First-principles data

dissociation of adsorbed SiH(CH3)3 into adsorbed Si(CH3)3 and H on O-precovered Mo(110) (10.7 O atoms per nm²), 1.12 nm² cell | rev-vdW-DF2 (remark: this method missed its lab check on clean surfaces' barriers; the layer has a lower arrangement that the search missed; the barrier may be too high, as the path starts above the reactants' lowest state; the saddle has no imaginary mode on a rigid slab) | activation barrier relative to the adsorbed reactant: 0.91 eV
CHNH_ads → HCN_ads + H_ads on aluminum-terminated NiAl(100) | r2SCAN+rVV10//rev-vdW-DF2 (remark: the same calculation in rev-vdW-DF2 missed its lab check) | activation barrier relative to the adsorbed reactant: 2.25 eV
decomposition of surface-bound BHCl2 to surface-bound BCl2 and hydrogen adatom on Rh(100) | optB88-vdW//rev-vdW-DF2 (remark: the same calculation in rev-vdW-DF2 missed its lab check; the saddle is mainly another motion than the bond's breaking; further bonds break past the saddle) | activation barrier relative to the adsorbed reactant: 0.00 eV | transition-state energy relative to the gas-phase reactant: -1.86 eV
the reaction Ru(dmbd)(CO)3* → Ru(CO)3* + dmbd* on Ru(10-15) precovered with 5.9 O per nm², 1.69 nm² cell, dmbd: 2,3-dimethylbutadiene | optB88-vdW//rev-vdW-DF2 (remark: the same calculation in rev-vdW-DF2 missed its lab check on clean surfaces' barriers; the layer rearranges into a higher form than its reference, and a lower one may exist; the search may have missed a lower arrangement of the layer; a lower path, on which other bonds change too, may exist; DFT didn't follow the whole path) | activation barrier relative to the adsorbed reactant: 1.00 eV | transition-state energy relative to the gas-phase reactant: -2.13 eV
CoF* -> Co* + F* on Co/Si-terminated CoSi2 (110) | rev-vdW-DF2 (remark: this method missed its lab check) | activation barrier relative to the adsorbed reactant: 0.72 eV
Cl loss from WO2Cl2* to give WO2Cl* and Cl* on the Si-terminated (112) facet of tetragonal-phase WSi2 already carrying 12.9 O adatoms per nm², 1.24 nm² cell | r2SCAN+rVV10//rev-vdW-DF2 (remark: the same calculation in rev-vdW-DF2 missed its lab check on clean surfaces' barriers; the surface itself rearranges; an adsorbed state may be short-lived; it may split as it lands; may include a further rebuilding of the surface) | activation barrier relative to the adsorbed reactant: 1.09 eV
reaction TiCpCl2* → TiCpCl* + Cl* on Si/Ti-terminated C54-TiSi2(131) (axes a < b < c) | rev-vdW-DF2 (remark: this method missed its lab check) | activation barrier relative to the adsorbed reactant: 0.58 eV
decomposition step of surface-bound cyclic CCH2CH2CHCHCH2CH2CH to cyclic CCCH2CH2CHCHCH2CH2 plus adsorbed H on Ir(100) | optB88-vdW//rev-vdW-DF2 (remark: the same calculation in rev-vdW-DF2 missed its lab check) | activation barrier relative to the adsorbed reactant: 0.16 eV
surface reaction SiH3N(CH3)2* → SiH2N(CH3)2* + H* on the (111) face of NiSi with mixed Ni–Si termination and 1.9 preadsorbed OCH(CH3)CH2N(CH3)2 per nm², 1.54 nm² cell, dmap: 1-dimethylamino-2-propoxide | r2SCAN+rVV10//rev-vdW-DF2 (remark: the same calculation in rev-vdW-DF2 missed its lab check on clean surfaces' barriers; an adsorbed state may be short-lived; the layer has a lower arrangement that the search missed) | activation barrier relative to the adsorbed reactant: 0.03 eV
the reaction AlCl3* → AlCl2* + Cl* on Al-terminated RuAl(100) precovered with 1.9 tmm per nm², 1.07 nm² cell, tmm: trimethylenemethane | optB88-vdW//rev-vdW-DF2 (remark: the same calculation in rev-vdW-DF2 missed its lab check on clean surfaces' barriers; the saddle has no imaginary mode on a rigid slab; the saddle is mainly another motion than the bond's breaking) | activation barrier relative to the adsorbed reactant: 1.08 eV | transition-state energy relative to the gas-phase reactant: -1.56 eV
elementary step Al(CH3)3Br* → Al(CH3)3* + Br* on D0₂₃-type ZrAl3(110) with Al termination | RPBE//rev-vdW-DF2 (remark: only an estimate, as no saddle converged) | activation barrier relative to the adsorbed reactant: 0.10 eV
surface reaction Si3H8* → SiH3SiHSiH3* + H* over CoSi(100) (Co/Si termination) at a Me-amd coverage of 3.2 per nm², 1.56 nm² cell, Me-amd: N,N'-dimethylacetamidinate | optB88-vdW//rev-vdW-DF2 (remark: the same calculation in rev-vdW-DF2 missed its lab check on clean surfaces' barriers; it may split as it lands; the layer has a lower arrangement that the search missed; the barrier may be far too high, as the path may not begin at the reactant's lowest pose) | activation barrier relative to the adsorbed reactant: 1.60 eV
the reaction MoF2* → MoF* + F* on Mo/Si-terminated tetragonal MoSi2(110) | RPBE//rev-vdW-DF2 | activation barrier relative to the adsorbed reactant: 0.56 eV
the reaction CH3NH* → CH3N* + H* on Sc/Si-terminated ScSi(010) (axes c < a < b) | RPBE//rev-vdW-DF2 | activation barrier relative to the adsorbed reactant: 1.77 eV